Ca<sub>3</sub>Cu<sub>4</sub>Si<sub>4</sub>(100) slab [Immm], terminated by Ca<sub>3</sub>Cu<sub>4</sub>Si<sub>4</sub> over Ca<sub>3</sub>Cu<sub>4</sub>Si<sub>4</sub> / r2SCAN / isotropic part of the surface stress tensor (positive for tension): 0.5 N/m
ZnRhF<sub>6</sub>(10-11) slab [R-3], terminated by a half layer of Zn over F / r2SCAN / isotropic part of the surface stress tensor (positive for tension): -0.9 N/m
BaNi9P5 [P63/mmc], (10-10) surface, ending in half a plane of Ba over 2 Ni / r2SCAN / isotropic part of the surface stress tensor (positive for tension): 1.7 N/m
Ti<sub>4</sub>C<sub>3</sub>O(01-18) slab [R-3m], terminated by Ti<sub>4</sub>C<sub>3</sub>O over Ti<sub>4</sub>C<sub>3</sub>O / r2SCAN / isotropic part of the surface stress tensor (positive for tension): 3.6 N/m
ZrFeSi(001) slab [Pnma], terminated by Zr over Si / r2SCAN / isotropic part of the surface stress tensor (positive for tension): 2.9 N/m
TiCr<sub>2</sub>(111) slab [Fd-3m], terminated by a half layer of Cr over Ti / r2SCAN / isotropic part of the surface stress tensor (positive for tension): 1.8 N/m
Ag6BiF12 [P-1], (001) surface, ending in Ag over F and AgF / r2SCAN / isotropic part of the surface stress tensor (positive for tension): -0.3 N/m
Al<sub>2</sub>MoO<sub>6</sub>(101) slab [P4<sub>2</sub>/mnm], terminated by O over Al, O, O and Mo / r2SCAN / isotropic part of the surface stress tensor (positive for tension): -2.5 N/m
YCoGe(001) slab [Pnma], terminated by Y over Ge / r2SCAN / isotropic part of the surface stress tensor (positive for tension): 1.8 N/m
LaMnSi<sub>2</sub>(150) slab [Cmcm], terminated by Mn over Si / r2SCAN / isotropic part of the surface stress tensor (positive for tension): 0.9 N/m
Ca<sub>2</sub>RhZn<sub>3</sub>(10-11) slab [R-3m], terminated by a half layer of Zn over Ca / r2SCAN / isotropic part of the surface stress tensor (positive for tension): 1.9 N/m
Mg<sub>6</sub>Sn<sub>2</sub>Ge(110) slab [Immm], terminated by 3 Mg over Sn<sub>2</sub>Ge / r2SCAN / isotropic part of the surface stress tensor (positive for tension): 0.4 N/m
C<sub>2</sub>H<sub>2</sub>AgClN<sub>2</sub>S<sub>2</sub>(010) slab [P2<sub>1</sub>2<sub>1</sub>2<sub>1</sub>], terminated by H (out of NH) over Cl, S, AgC, N (out of NH) and C / r²SCAN+rVV10 / isotropic part of the surface stress tensor (positive for tension): -0.1 N/m
AgF [P63/mmc], (10-10) surface, ending in half a plane of F over Ag / r2SCAN / isotropic part of the surface stress tensor (positive for tension): 0.5 N/m
Sc<sub>2</sub>AsSe(10-14) slab [R-3m], terminated by Sc<sub>2</sub>AsSe over Sc<sub>2</sub>AsSe / r2SCAN / isotropic part of the surface stress tensor (positive for tension): 1.8 N/m
L21 SmAu2In(100) surface, outermost layer a half layer of Au, subsurface SmIn / r2SCAN / isotropic part of the surface stress tensor (positive for tension): 0.5 N/m